gas-phase TaI5···SiH(CH3)3 adduct formed prior to ligand exchange to TaHI4 and SiI(CH3)3, S = 0 by ωB97X-D3(BJ) -> r_Ta–I (bond cleaved in the reaction) 2.67 angstrom, bond order (Mayer) of the Ta–I bond broken on going from reactants to products 1.19, r_Si–H (bond cleaved in the reaction) 1.52 angstrom, bond order (Mayer) of the Si–H bond broken on going from reactants to products 0.58, Ta–H distance (bond formed in the reaction) 1.97 angstrom, Mayer bond order (MBO) of the Ta–H bond created during the reaction 0.26